First-principles data

When an O atom (bonded to 1 Ga and 2 Zn; 3.54 Å from the defect) at an O vacancy holding one H (charge -1; as H on metal; the missing O was bonded to 1 In, 2 Ga and 1 Zn; nearest metals Ga at 1.8 Å, In at 2.5 Å, Ga at 2.5 Å, Zn at 2.7 Å and Zn at 2.9 Å) in InGaZnO4 (amorphous, low density, 5.53 g/cm³) is calculated with r2SCAN meta-GGA (remark: such values missed their lab check; a learned potential made the glass; it may ionize in a larger cell; metals trap two of the electrons, and in HSE06 such forms are almost never as stable as charge +1; includes a lasting rearrangement of the glass), the oxygen-17 quadrupolar coupling C_Q is -4.73 MHz and the asymmetry ηQ of the quadrupole coupling tensor is 0.81.